Calculated properties

alpha-quartz silica, (0001) plane strained biaxially by +2%, remaining dimensions unchanged by BKS (force field) => lowest optical phonon at the zone centre (negative if imaginary) 157.9 cm⁻¹
CuAlTe₂ (copper aluminum ditelluride), two-dimensional crystal, uniaxially strained in-plane by +6%, normal to a shortest lattice vector, remaining dimensions unchanged by optB88-vdW => electron affinity 4.2 eV
Al2SeS [P-3m1], on the lattice of Ga2SeS by GW (G₀W₀@PBE) => calculated band gap 1.9 eV
hexagonal InS (indium monosulfide) [P6̄m2] by r²SCAN+rVV10 => formation energy -0.8 eV per atom [experiment: InS (Pnnm): formation enthalpy = -138.1 kJ/mol (298.15 K)]
Sc5AlN6 [P-6m2] by LDA => calculated band gap 0.7 eV
tetragonal HfAgGa₂ [P4/mmm], +3% (001) biaxial strain by PBE (remark: doubtful) => density of states within about 0.2 eV of the Fermi level 0.360 states/eV per atom, energy relative to the unstrained cell 12.77 meV/atom
Y2RuMnO6 [Fm-3m] by LDA (remark: doubtful) => density of states within about 0.2 eV of the Fermi level 0.304 states/eV per atom
W3Mo2Si10 [C2/m] by PBEsol => shortest distance from W to its first shell of neighbours 2.605 Å, longest distance from W to its first shell of neighbours 2.619 Å
tetragonal SiTi [I4̄m2] by LAK => density of states within about 0.2 eV of the Fermi level 0.339 states/eV per atom, mean Fermi velocity 4.118 10⁵ m/s
orthorhombic ordered AlP₀.₂₅As₀.₇₅ [Pmm2] by PBEsol => lowest optical phonon at the zone centre (negative if imaginary) 84.15 cm⁻¹
ScZn2 [I41/amd] by PET-OMat-S (machine-learned potential) => volume 17 Å³ per atom
orthorhombic HfPdPb [Cmcm], external pressure of 10 GPa by LDA => calculated band gap 0.0 eV